{"compound": "AlRh₅", "space_group": "Cmmm", "method": "r²SCAN", "mean Bader atomic volume of rhodium [Å³]": 15.4, "mean Bader atomic volume of aluminum [Å³]": 5.3}
{"compound": "LiN₂Pu", "space_group": "I4₁/amd", "method": "r²SCAN", "mean Bader atomic volume of lithium [Å³]": 3.5, "mean Bader atomic volume of plutonium [Å³]": 16.0, "mean Bader atomic volume of nitrogen [Å³]": 16.1}
{"compound": "Cl₆Rb₃V", "space_group": "C2/c", "method": "r2SCAN+U+rVV10", "mean Bader atomic volume of rubidium [Å³]": 27.4, "mean Bader atomic volume of vanadium [Å³]": 9.4, "mean Bader atomic volume of chlorine [Å³]": 31.6}
{"compound": "GeLi₂Pd₃", "space_group": "P-3m1", "method": "r²SCAN", "mean Bader atomic volume of lithium [Å³]": 3.0, "mean Bader atomic volume of palladium [Å³]": 20.0, "mean Bader atomic volume of germanium [Å³]": 14.2}
{"compound": "ClCu₆IrO₈", "space_group": "Fm-3m", "method": "r2SCAN+U", "mean Bader atomic volume of copper [Å³]": 10.6, "mean Bader atomic volume of iridium [Å³]": 11.6, "mean Bader atomic volume of oxygen [Å³]": 10.4, "mean Bader atomic volume of chlorine [Å³]": 27.8}
{"compound": "Y2Ir3AuGa4", "space_group": "P-4m2", "method": "r²SCAN", "mean Bader atomic volume of yttrium [Å³]": 15.4, "mean Bader atomic volume of iridium [Å³]": 24.6, "mean Bader atomic volume of gold [Å³]": 21.6, "mean Bader atomic volume of gallium [Å³]": 13.8}
{"compound": "CoPtSe4", "space_group": "C2/m", "method": "r2SCAN+rVV10", "mean Bader atomic volume of cobalt [Å³]": 10.4, "mean Bader atomic volume of platinum [Å³]": 17.7, "mean Bader atomic volume of selenium [Å³]": 21.6}
{"compound": "ErF₄Tl", "space_group": "Cmcm", "method": "r²SCAN", "mean Bader atomic volume of thallium [Å³]": 31.8, "mean Bader atomic volume of erbium [Å³]": 12.6, "mean Bader atomic volume of fluorine [Å³]": 17.2}
{"compound": "Cr₂Mn₃O₁₂Si₃", "space_group": "Ia-3d", "method": "r2SCAN+U", "mean Bader atomic volume of manganese [Å³]": 10.0, "mean Bader atomic volume of chromium [Å³]": 7.4, "mean Bader atomic volume of silicon [Å³]": 2.8, "mean Bader atomic volume of oxygen [Å³]": 12.6}
{"compound": "ClPSe₃", "space_group": "P2₁", "method": "r2SCAN+rVV10", "mean Bader atomic volume of phosphorus [Å³]": 13.9, "mean Bader atomic volume of selenium [Å³]": 34.3, "mean Bader atomic volume of chlorine [Å³]": 29.3}
{"compound": "PaScSe₄Tl₂", "space_group": "P2/m", "method": "r2SCAN+rVV10", "mean Bader atomic volume of thallium [Å³]": 30.1, "mean Bader atomic volume of scandium [Å³]": 11.4, "mean Bader atomic volume of protactinium [Å³]": 21.9, "mean Bader atomic volume of selenium [Å³]": 31.4}
{"compound": "Al₈CeCu₄", "space_group": "I4/mmm", "method": "r²SCAN", "mean Bader atomic volume of cerium [Å³]": 20.5, "mean Bader atomic volume of copper [Å³]": 17.9, "mean Bader atomic volume of aluminum [Å³]": 13.3}
{"compound": "InO₃Sc", "space_group": "R-3", "method": "r²SCAN", "mean Bader atomic volume of scandium [Å³]": 8.5, "mean Bader atomic volume of indium [Å³]": 11.9, "mean Bader atomic volume of oxygen [Å³]": 13.5}
{"compound": "Pd6Au5Ga", "space_group": "Immm", "method": "r²SCAN", "mean Bader atomic volume of palladium [Å³]": 15.3, "mean Bader atomic volume of gold [Å³]": 17.6, "mean Bader atomic volume of gallium [Å³]": 11.4}
{"compound": "GeLa₂Se", "space_group": "C2/c", "method": "r2SCAN+rVV10", "mean Bader atomic volume of lanthanum [Å³]": 23.7, "mean Bader atomic volume of germanium [Å³]": 36.7, "mean Bader atomic volume of selenium [Å³]": 34.2}
{"compound": "Ga₃GeSr₂", "space_group": "Fmmm", "method": "r²SCAN", "mean Bader atomic volume of strontium [Å³]": 20.6, "mean Bader atomic volume of gallium [Å³]": 26.4, "mean Bader atomic volume of germanium [Å³]": 30.6}
{"compound": "Nb₂O₁₂Y₅", "space_group": "C2/m", "method": "r²SCAN", "mean Bader atomic volume of yttrium [Å³]": 12.6, "mean Bader atomic volume of niobium [Å³]": 9.3, "mean Bader atomic volume of oxygen [Å³]": 14.5}
{"compound": "Sc7P3", "space_group": "P63mc", "method": "r²SCAN", "mean Bader atomic volume of scandium [Å³]": 15.6, "mean Bader atomic volume of phosphorus [Å³]": 28.7}
{"compound": "Y5SbS4", "space_group": "Immm", "method": "r²SCAN", "mean Bader atomic volume of yttrium [Å³]": 15.8, "mean Bader atomic volume of antimony [Å³]": 37.3, "mean Bader atomic volume of sulfur [Å³]": 28.2}
{"compound": "BaRu₂Sb₂", "space_group": "I4/mmm", "method": "r2SCAN+rVV10", "mean Bader atomic volume of barium [Å³]": 26.4, "mean Bader atomic volume of ruthenium [Å³]": 20.9, "mean Bader atomic volume of antimony [Å³]": 26.0}
{"compound": "AlPt₆Sn", "space_group": "P4/mmm", "method": "r²SCAN", "mean Bader atomic volume of platinum [Å³]": 17.6, "mean Bader atomic volume of aluminum [Å³]": 5.2, "mean Bader atomic volume of tin [Å³]": 13.5}
{"compound": "HfNiRuZn", "space_group": "Pmmm", "method": "r²SCAN", "mean Bader atomic volume of hafnium [Å³]": 12.4, "mean Bader atomic volume of nickel [Å³]": 14.1, "mean Bader atomic volume of ruthenium [Å³]": 18.1, "mean Bader atomic volume of zinc [Å³]": 12.5}
{"compound": "LiRhAl2", "space_group": "Fm-3m", "method": "r²SCAN", "mean Bader atomic volume of lithium [Å³]": 3.0, "mean Bader atomic volume of rhodium [Å³]": 33.3, "mean Bader atomic volume of aluminum [Å³]": 8.7}
{"compound": "SiY₂Zn", "space_group": "P2₁/m", "method": "r²SCAN", "mean Bader atomic volume of yttrium [Å³]": 17.6, "mean Bader atomic volume of zinc [Å³]": 26.2, "mean Bader atomic volume of silicon [Å³]": 30.1}